Computed values

According to r2SCAN+rVV10, rhombohedral BiSc2Se (No. 166) has a ρ_calc of 6.75 g/cm3, an energy above the convex hull of competing phases of 50 meV per atom, a cohesive energy of 4.73 eV atom⁻¹ and a N(E_F) of 0.51 per eV per atom.
According to r2SCAN meta-GGA, KGe2N3 (Cmc21) has a ρ_calc of 4.80 g/cm3, an energy above the convex hull of competing phases of -69 meV per atom and a cohesive energy of 4.09 eV atom⁻¹.
According to r2SCAN meta-GGA, orthorhombic C5Y4 (No. 55) has a ρ_calc of 4.77 g/cm3, an energy above the convex hull of competing phases of 0 meV per atom, a cohesive energy of 6.53 eV atom⁻¹ and a N(E_F) of 0.35 per eV per atom.
According to r2SCAN+rVV10, chalcopyrite As2MgSn (No. 122) has a ρ_calc of 4.45 g/cm3, an energy above the convex hull of competing phases of -23 meV per atom and a cohesive energy of 3.24 eV atom⁻¹.